First-principles data

At the TASK level, O-deficient site (V_O) with added S close to the a-Al2O3/a-InGaZnO4 interface (depth in a-Al2O3 = 0.4 Å, relative to interface 2) (remark: one site in one model; shallow levels aren't counted; includes a wider rearrangement of the stack; its depth differs with its charge) shows an equilibrium trap charge state with E_F at E_v of a-InGaZnO4 of 4 e and a q at E_F = E_CBM of amorphous InGaZnO4 of 0.00 e.

According to HSE06, extra O atom at an interstitial site near the amorphous SiO2/amorphous InGaZnO4 interface (0.4 Å into the amorphous InGaZnO4 from interface 2, bonded to 1 O + 1 Si at charge +1, bonded to 1 Si + 1 Zn at charge -2) (remark: one site in one model; shallow levels aren't counted; the defect moves or rebonds away from this site) has an equilibrium trap charge state with E_F at E_v of a-InGaZnO4 of 1 e and a q at E_F = E_CBM of amorphous InGaZnO4 of -2 e.